r²SCAN gives an extra Ca atom in amorphous Si3N4 (charge 0, mean over cells) (remark: a learned potential made the glass; an electronic state is unsure) a Bader atomic charge of Ca at the TS of the hop of 1.46 e, a net spin moment at the migration saddle point of 0 Bohr magnetons, a shortest interatomic distance to Ca at the migration transition state of 2.15 Å and an elastic strain energy of the glass network at the migration transition state of 7.33 eV.
LAK on r2SCAN geometries gives an O atom (bonded to 3 Ga; 3.89 Å from the defect) at interstitial H (charge -1; as a hydroxyl; nearest metals Ga at 2.5 Å, Ga at 2.5 Å, Zn at 2.9 Å, Ga at 3.0 Å and Ga at 3.2 Å) in amorphous Ga-Zn oxide (Ga:Zn = 2:1) (remark: such values missed their lab check; a learned potential made the glass; metals trap two of the electrons, and in HSE06 such forms are almost never as stable as charge +1; includes a lasting rearrangement of the glass) a nuclear quadrupole coupling constant C_Q of ¹⁷O of 4.64 MHz.
optB88-vdW//rev-vdW-DF2 predicts that CH3CNCH* → CH2CNCH* + H* on Ir(111) (remark: the same calculation in rev-vdW-DF2 missed its lab check) has a barrier height from the adsorbed reactant to the transition state of 0.68 eV.
TASK predicts that interstitial H near the interfaces of the HfO2/SiO2/Si(110) structure (2.7 Å into the amorphous SiO2 from interface 3, the second interface of SiO2 with HfO2, bonded to 1 O at charge +1, bonded to 1 Hf at charge -1) (remark: one site in one model; its depth differs with its charge; the same calculation in HSE06 missed its lab check) has an effective electron correlation energy, U_eff, of the defect in charge state 0 of -2.05 eV.
LC-ωPBE-D3(BJ)/SMD//B3LYP-D4 predicts that the aqueous reaction SiF3-NH2 + F⁻ (Si–N cleavage, SiN_x cluster model) (3 further explicit waters, etchant at 1 mol/L, associative path) (remark: this method missed its lab check; in ωB97M-V/SMD it lies below a neighboring minimum, so is no barrier from that side) has a ΔG(separated reactants → TS3) at 25 °C with 2 H transfers in TS3 of 11.0 kJ mol⁻¹.
optB88-vdW//r2SCAN+rVV10 predicts that the reaction iPrOH → C3H7O* + H* (by C-H scission; iPrOH = isopropanol) on clean Ru(0001) surface (1.01 nm² cell) (remark: r2SCAN+rVV10 missed its lab check on barriers) has an activation energy E_a referenced to the adsorbed state of 0.74 eV and a saddle-point energy relative to the isolated reactants of -0.20 eV.
r²SCAN predicts that interstitial H (charge 0; as H on metal; nearest metals Zn at 1.7 Å, In at 2.0 Å, Zn at 2.8 Å, Zn at 2.9 Å and Zn at 3.0 Å) in a-In–Ga–Zn–O with cation ratio In:Ga:Zn = 2:1:3 (remark: not checked against measurements; a learned potential made the glass; the structure isn't a minimum in HSE06; this form is never the stable one in HSE06) has a standard deviation of the full EPR spectrum due to In, Ga and H hyperfine splittings of 18.2 mT, a standard deviation of the full EPR spectrum due to In, Ga and H hyperfine splittings excluding the largest-contributing nucleus of 13.1 mT and a spin PR (fraction of the ~160-atom supercell) of 0.057.
PBEsol on r2SCAN+rVV10 geometries predicts that a short-circuited NiAl/KNbO3/NiAl (001) heterostructure with Ni-terminated NiAl and with KNbO3 in the tetragonal P4mm phase (17 cation planes thick, ending in KO, CsCl-type NiAl strained to fit the film, abrupt single-domain model) (remark: not checked against measurements; a band edge is near the Fermi level in r2SCAN+rVV10, so carriers may spill into the film) has an electric field in the film perpendicular to the interfaces (positive in the polarisation direction) of -2.3 MV/cm.
RPBE gives the Σ3 (55-1)/(117)[1-10] ATGB in CsCl-type NiAl (remark: not checked against measurements; a lower structure may exist) a grain boundary energy of 0.617 J/m2.
one-shot HSE06 on r2SCAN+rVV10 orbitals and geometries predicts that a free-standing HfO2 slab (parent phase: monoclinic P21/c, orientation: (100), cation layers: 6) (with 2 NH3 taken up on each face per 27 Å² cell) (remark: not checked against measurements; sensitive to the arrangement of H; the k-mesh can miss a band edge) has an electron affinity E_vac − E_C (bulk E_C, avg. of both faces) of -0.57 eV.
GGA-PBEsol predicts that Si-doped monoclinic ZrO2 (P21/c) with 3.12% of cation sites substituted (stress-free, one quasi-random Zr31SiO64 cell) (remark: not checked against measurements) has a pseudocubic short-axis length of 5.119 Å, a b_pc (a_pc ≤ b_pc ≤ c_pc) of 5.179 Å and a max(a_pc, b_pc, c_pc) of 5.318 Å.
r²SCAN gives arsenic substituting for silicon at the Σ3 (112)[1-10] symmetric tilt grain boundary in fluorite CoSi2 (substituting for Si 1.0 Å from the boundary plane, one solute atom per 1.04 nm²) (remark: not checked against measurements) a solute segregation energy, referenced to a substitutional site in bulk CoSi2 (negative values favour segregation) of -0.18 eV.
optB88-vdW//r2SCAN+rVV10 gives the reaction [C4H12NSi]* + Hf(NMe2)4 → NMe2* + [C4H12NSi]Hf(NMe2)3* (Hf(NMe2)4 = tetrakis(dimethylamido)hafnium) at a full inhibitor layer of bis(dimethylamino)dimethylsilane (bound by SiMe2(NMe2)2 → SiC4H12N* + C2H6N*; 1.3 per nm²) on bare C54-TiSi2(001) (1.57 nm² cell) (remark: not checked against measurements; from a constrained structure, not a true saddle; other bonds change too; the slab has a lower form) a saddle-point energy relative to the isolated reactants of 2.74 eV and an activation energy E_a referenced to the adsorbed state of 3.63 eV.
r²SCAN gives an O atom (bonded to 3 In and 1 Zn; 2.98 Å from the defect) at interstitial H (charge -1; as H on metal; nearest metals In at 1.8 Å, Zn at 2.0 Å, In at 2.8 Å, In at 2.9 Å and Ga at 2.9 Å) in a-In–Ga–Zn–O with cation ratio In:Ga:Zn = 2:1:1 (remark: such values missed their lab check; a learned potential made the glass; usually not the lowest form at this charge) a nuclear quadrupole coupling constant C_Q of ¹⁷O of 2.68 MHz and a quadrupolar asymmetry of 0.83.
ωB97M-V//ωB97X-D3(BJ) gives the gas-phase ion-pair formation e⁻ + Si(CH2SiMe3)F3 → Si(CH2SiMe3)F2⁺ (rearranged) + F⁻ + e⁻ (remark: not checked against measurements) a 0 K thermochemical threshold energy of 9.11 eV.
r²SCAN predicts that an O atom (bonded to 2 In, 1 Ga and 1 Zn; 2.87 Å from the defect) at an O vacancy holding one H (charge -1; as H on metal; the missing O was bonded to 2 In, 1 Ga and 1 Zn; nearest metals Zn at 2.1 Å, Ga at 2.2 Å, In at 2.6 Å, Ga at 3.2 Å and In at 3.2 Å) in amorphous InGaZnO4 of low density (4.75 g/cm³) (remark: not checked against measurements; a learned potential made the glass; it may ionize in a larger cell; metals trap two of the electrons, and in HSE06 such forms are almost never as stable as charge +1; includes a lasting rearrangement of the glass; without the cell's charged background, about 0.2 eV higher per unit of positive charge; with the core hole its sign may differ) has an initial-state O 1s core-level shift (CLS) from the mean O binding energy in the defect-free film of 0.04 eV and an initial-state O 1s core-level binding energy shift relative to the same atom in the defect-free structure of 0.07 eV.
r2SCAN+rVV10 predicts that monoclinic (P21/c) Hf0.5Zr0.5O2 with Ba on 3.12% of the cation sites and compensating vacancies on 1.56% of the O sites (clamped to the polar phase's (001) plane at +2% biaxial strain, in its own lowest orientation, one quasi-random Zr16Hf15BaO63 cell) has a theoretical density of 7.807 g/cm^3 and an effective polar vibrational mode frequency of 340 1/cm.
r2SCAN+rVV10 with PBEsol's Born charges and ε∞ predicts that RP Ba3Ti2O7 (stress-free, space group Fmm2, the ideal Ruddlesden-Popper cell's axes a ≤ b, single domain at 0 K and fixed strain) (remark: this method missed its lab check; functionals disagree on how polar it is; seems to include a switch that may be irreversible; the cell is polar, so this may be a frozen ferroelectric's response) has a b-axis relative permittivity between −1 and +1 MV/cm of 215, an induced polarisation along the b axis at 1 MV/cm, in the stiffer sense of 4.03 μC cm⁻², an energy storage density at 1 MV/cm along b, in the stiffer direction of 1.88 J/cm³, a b-axis polarization induced by a 1 MV/cm field of the softer polarity of 33.95 μC cm⁻² and a stored energy density ∫E dP from 0 to 1 MV/cm along b, on the softer side of the P–E curve of 2.64 J/cm³.
PBE0-D3(BJ) gives the gas-phase reaction Ti(SiMe3)Cl3 → TiCl3 + SiMe3 (remark: not checked against measurements) a bond strength as the dissociation enthalpy at T = 298 K of 175.8 kJ mol⁻¹ and a reaction entropy at a temperature of 298 K and a pressure of 1 bar of 178 J/(mol K).
B2GP-PLYP-D3(BJ)//ωB97X-D3(BJ) predicts that the F⁻ + NbF4(PH3)⁺ ion-pair channel of gas-phase NbF5(PH3) under electron impact (remark: not checked against measurements) has a 0 K thermochemical threshold energy of 9.25 eV.
r2SCAN ΔSCF predicts that the point defect N_{Al} in wurtzite AlN in P63mc (charge 0, atom: Al with 4 N at 1.80 to 1.91 Å, 4.0 Å from the defect) (remark: such values missed their lab check, which had only other elements) has a ΔBE(Al 2p) vs. defect-free bulk of -0.70 eV, an Al 2p BE shift due to initial-state effects, relative to the perfect lattice of -0.69 eV and a screening contribution to the Al 2p binding-energy shift with respect to the pristine crystal of -0.01 eV.
PBE0-D3(BJ)/SMD//B3LYP-D4 predicts that the aqueous cleavage of the Si-N bond of Si(OH)3-NH2 (a cluster model of silicon nitride) by water (helped by NH3) (3 further explicit waters, etchant at 1 mol/L, associative path) (remark: this method missed its lab check; ωB97M-V's Si-N barriers are far below those from measured etch rates) has an effective activation Gibbs energy at 25 °C (maximum rise above the lowest preceding minimum, reactants included) of 43.0 kJ mol⁻¹ and a log₁₀(k_TST/s⁻¹) per bond (25 °C, [etchant] = 1 M) of 5.3.
DLPNO-CCSD(T)/CBS//B3LYP-D4 plus ωB97M-V/SMD solvation predicts that the reaction of HBr with InCl2(AsH2)(H2O) in water to give AsH3 and InBrCl2(H2O) (undissociated molecules at 1 mol/L in pure water, no explicit solvent) (remark: checked against only a few measurements) has a ΔG of reaction (25 °C) of -45.9 kJ mol⁻¹.
r2SCAN+rVV10 gives wurtzite ZnO with Sr on 8.33% of the cation sites (stress-free, one quasi-random Zn44Sr4O48 cell, uniform polarization reversal through the layered hexagonal structure) a cell volume per cation at the saddle point of 23.65 Å^3, a c/a at the transition state of 1.309 and a calculated E_gap (at the transition state) of 1.54 eV.